Simulation summary

[r²SCAN+rVV10 on rev-vdW-DF2 geometries] hydroxyl-covered (0001) plane of α-phase Al2O3 with 15.3 × 10¹⁴ bridging OH groups per cm², ordered monolayer of the aminosilane C15H36N2Si (O-H* + R-SiMe2(NMe2) → O-SiMe2R* + HNMe2, R = 11-aminoundecyl), 2-molecule cell, 2.04 molecules/nm² (remark: this kind of calculation missed its lab check; such changes were mostly too negative): work function change upon coating (vacuum level shift, no band bending) = 0.12 eV